Ta3V3Ir2 (Pmm2, no. 25) | DFT (r2SCAN) | total DOS at the Fermi energy calculated with SOC 0.47 per eV per atom | SOC-corrected cohesive energy 6.65 eV atom⁻¹
Li2SrCoO4 (I-42m) | r2SCAN+U | in-plane electron effective mass m*_ab 3.1 m_0 | electron effective mass along the c axis 4.8 m_0
Ca3Zr2NbN6 (C2/m) | DFT (r2SCAN) | absorptive part of the interband relative permittivity at 0.5 eV 2.4 | absorptive part of the interband relative permittivity at 0.75 eV 0.90 | absorptive part of the interband relative permittivity at 1 eV 0.51 | absorptive part of the interband relative permittivity at 1.25 eV 0.16 | absorptive part of the interband relative permittivity at 1.5 eV 0.06 | absorptive part of the interband relative permittivity at 2 eV 0.33
NiRu3Sb12 (R-3, no. 148) | r2SCAN+rVV10 | nearest-neighbour Ni–Sb distance 2.58 angstrom | nearest-neighbour Ru–Sb distance 2.60 angstrom
V6PtIn (Pm-3, no. 200) | DFT (r2SCAN) | average atomic basin volume of vanadium from Bader analysis 12.1 Å^3 | average atomic basin volume of platinum from Bader analysis 23.3 Å^3 | average atomic basin volume of indium from Bader analysis 20.7 Å^3
(N2H5)4(P4O12) (P-1, no. 2) | r2SCAN+rVV10 | mean Bader effective charge Q_B of P 3.85 e | mean Bader effective charge Q_B of O -1.56 e | mean Bader effective charge Q_B of N -0.80 e | mean Bader effective charge Q_B of H 0.48 e
Zn2Cr2O7 (C2/c) | r2SCAN+U | log-log slope of magnetic moment versus volume -0.25 | bulk modulus B 37.6 GPa
C11H13N2O2PS (P-1, no. 2) | r2SCAN+rVV10 shifted to the HSE06 gap | refractive index n (λ → ∞) 1.78 | high-frequency dielectric constant ε_∞ 3.16 | refractive index at a wavelength of 589 nm 1.83 | long-wavelength birefringence 0.219 | optical anisotropy Δn (589 nm) 0.255 | constringence 22
Ba2ReO5(OH) (Cm, no. 8) | DFT (r2SCAN) | hydrogen 1s occupation number per atom 0.3 | occupied H 1s band centre relative to the VBM -5.20 eV
La3Pd2Al4 (C2/m, no. 12) | DFT (r2SCAN) | hyperbolic window width 0.00 eV | average interband contribution to Im(ε) in the 800–2500 nm range 42
RhPtZnGa (Pmmm, no. 47) | DFT (r2SCAN) | elastic constant C44 106 GPa | elastic constant C55 88.5 GPa | elastic constant C66 97.5 GPa
RbV5Se8 (C2/m, no. 12) | DFT (r2SCAN) | net magnetization 0.38 T | electron spin polarisation at ε_F 100 %
Bi3CoO7 (Ama2, no. 40) | r2SCAN+U | effective mass of holes in the a direction 1.4 m_0 | m*_h,b 3.0 m_0 | hole effective mass along the c axis 3.9 m_0
Ca3Pt (Pnma, no. 62) | DFT (r2SCAN) | plasma frequency 2.63 eV | r.m.s. Fermi speed 3.85 ×10⁵ m/s | resistivity–mean free path product (ρλ) 29.2 ×10⁻¹⁶ Ω m² | lowest free-carrier plasma energy 2.22 eV | maximum plasma frequency 2.90 eV | resistivity–mean free path product along the best axis 24.4 ×10⁻¹⁶ Ω m²
ScZr2Sb (Cmcm) | DFT (r2SCAN) | nearest-neighbour Sc–Sb distance 2.91 angstrom | minimum Zr–Zr interatomic distance 3.02 angstrom
Ta10Ga6N (P-31m, no. 162) | DFT (r2SCAN) | enthalpy of formation -0.49 eV atom⁻¹
Ca2InSi2 (P4/mbm, no. 127) | DFT (r2SCAN) | minimum Si–Si interatomic distance 2.36 angstrom | nearest-neighbour In–Si distance 2.87 angstrom | nearest-neighbour Ca–Si distance 3.09 angstrom
Na5V2N5 (C2/m, no. 12) | DFT (r2SCAN) | nearest-neighbour V–N distance 1.70 angstrom | nearest-neighbour Na–N distance 2.40 angstrom
NiCu3 (Pnma, no. 62) | DFT (r2SCAN) | real permittivity ε′ at 633 nm -13 | ε_2 at 633 nm 20
Y8As3PSe3 (R-3m) | r2SCAN+rVV10 | enthalpy of formation -1.84 eV atom⁻¹
Rb2KTlCl6 (P21/c) | r2SCAN + SOC | r2SCAN E_g w/ SOC 3.07 eV
Cu2FeSbO6 (P1, no. 1) | r2SCAN+U | antimony 5p occupation number per atom 1.1 | occupied Sb 5p band centre relative to the VBM -5.36 eV | oxygen 2p occupation number per atom 5.1 | occupied O 2p band centre relative to the VBM -3.24 eV
Y2AuZn4Ga3 (P-4m2, no. 115) | DFT (r2SCAN) | total DOS at the Fermi energy calculated with SOC 0.31 per eV per atom
CaLa3Mn4O10 (Pc) | hybrid DFT (HSE06) | theoretical band gap E_g 1.80 eV